First-principles data

PtPdTeSe in P42212, temperature: 300 by Boltzmann equation in PET-MAD, on a structure that the potential relaxed and DFT didn't -> average lattice thermal conductivity at 300 K from the Boltzmann transport equation with a machine-learned potential 2.62 W m⁻¹ K⁻¹, average isotopically pure lattice thermal conductivity at 300 K (BTE, machine-learning potential) 2.65 W m⁻¹ K⁻¹, avg. phonon linewidth/frequency (300 K, BTE, ML potential) 0.84 %, relative coherence contribution to the lattice thermal conductivity at 300 K (BTE, machine-learned potential) 9.25 %, 4-phonon scattering normalised by total scattering for heat-transporting modes at 300 K (phonon Boltzmann equation, MLFF) 9.5 %, MLIP-BTE mean free path Λ_50 at 50% thermal conductivity accumulation at 300 K 68.3 nm
Sn2Ge in Pnna, temperature: 300 by Boltzmann equation in PET-MAD, on a structure that the potential relaxed and DFT didn't -> average lattice thermal conductivity at 300 K from the Boltzmann transport equation with a machine-learned potential 10.40 W m⁻¹ K⁻¹, κ_L along the highest-κ_L direction (BTE, MLIP, 300 K) 11.66 W m⁻¹ K⁻¹, smallest principal value of the MLIP-based BTE lattice thermal conductivity tensor at 300 K 8.45 W m⁻¹ K⁻¹, highest-to-lowest directional ratio of lattice thermal conductivity κ_l at 300 K obtained by solving the BTE with a machine learning potential (MLP) 1.38, average isotopically pure lattice thermal conductivity at 300 K (BTE, machine-learning potential) 10.69 W m⁻¹ K⁻¹, avg. phonon linewidth/frequency (300 K, BTE, ML potential) 0.90 %
CaYSbTe in P4/mmm, temperature: 300 by Boltzmann equation in PET-MAD, on a structure that the potential relaxed and DFT didn't -> average lattice thermal conductivity at 300 K from the Boltzmann transport equation with a machine-learned potential 8.11 W m⁻¹ K⁻¹, κ_L along the highest-κ_L direction (BTE, MLIP, 300 K) 8.36 W m⁻¹ K⁻¹, smallest principal value of the MLIP-based BTE lattice thermal conductivity tensor at 300 K 7.62 W m⁻¹ K⁻¹, highest-to-lowest directional ratio of lattice thermal conductivity κ_l at 300 K obtained by solving the BTE with a machine learning potential (MLP) 1.10, average isotopically pure lattice thermal conductivity at 300 K (BTE, machine-learning potential) 8.25 W m⁻¹ K⁻¹, avg. phonon linewidth/frequency (300 K, BTE, ML potential) 1.48 %
MgGa2GeP4 in I-42m, temperature: 300 by Boltzmann equation in PET-MAD, on a structure that the potential relaxed and DFT didn't -> average lattice thermal conductivity at 300 K from the Boltzmann transport equation with a machine-learned potential 30.39 W m⁻¹ K⁻¹, κ_L along the highest-κ_L direction (BTE, MLIP, 300 K) 30.69 W m⁻¹ K⁻¹, smallest principal value of the MLIP-based BTE lattice thermal conductivity tensor at 300 K 29.79 W m⁻¹ K⁻¹, highest-to-lowest directional ratio of lattice thermal conductivity κ_l at 300 K obtained by solving the BTE with a machine learning potential (MLP) 1.03, average isotopically pure lattice thermal conductivity at 300 K (BTE, machine-learning potential) 31.75 W m⁻¹ K⁻¹, avg. phonon linewidth/frequency (300 K, BTE, ML potential) 0.77 %